Computed values

With PBEsol, we obtain for SrMg7P in I4mm a magnetization M of 0.00 μB/atom.